Simulation summary

crystal	system	functional	remark	⁶⁷Zn quadrupolar coupling constant C_Q [MHz]
low-density non-crystalline InGaZnO₄ (mass density 4.75 g/cm³)	Zn atom (bonded to 4 O; 2.79 Å from the defect) at interstitial H (charge +1; as a hydroxyl; nearest metals Zn at 2.5 Å, In at 2.6 Å, Ga at 2.6 Å, Zn at 2.6 Å and Zn at 2.8 Å)	LAK on r2SCAN geometries	such values missed their lab check; a learned potential made the glass; includes a lasting rearrangement of the glass; the sign means little, as η is near 1	35.0